{"compound": "hexagonal La2O3", "space_group": "P-3m1", "system": "+2% uniaxial strain along [11-20]", "method": "HSE06@PBE", "calculated energy gap [eV]": 5.62, "observed": "unstrained La2O3 (P-3m1): band gap 6.0 eV (indirect, approximate)"}
{"compound": "CdPbS2O6", "space_group": "Pm", "system": "+1% uniaxial strain along [001]", "method": "DFT-LDA", "calculated energy gap [eV]": 2.80}
{"compound": "SnTiO2Se", "space_group": "Pmm2", "system": "on the lattice of SnTiO2S", "method": "GGA-PBEsol", "calculated energy gap [eV]": 0.00}
{"compound": "CoRuSi4", "space_group": "R-3m", "system": "at 20 GPa", "method": "SCAN", "calculated energy gap [eV]": 0.00}
{"compound": "Al8Se5S3", "space_group": "Pm", "method": "PBE+D3(BJ)", "calculated energy gap [eV]": 1.19}
{"compound": "Ti4SiGe3", "space_group": "Pmm2", "method": "GGA-PBE", "calculated energy gap [eV]": 0.00}
{"compound": "SiCN2H5BrCl2", "space_group": "Pmm2", "system": "at 2 GPa", "method": "HSE06@PBE", "calculated energy gap [eV]": 1.45}
{"compound": "HfSSe", "space_group": "P3m1", "system": "-4.5% uniaxial strain along [0001], other dimensions held", "method": "GW (G0W0 from PBE)", "calculated energy gap [eV]": 1.10}